Simulation summary

At the ωB97X-D3(BJ) level, gaseous VS⁺ (triplet, cation of: vanadium monosulfide) shows a V–S distance of 1.987 Å.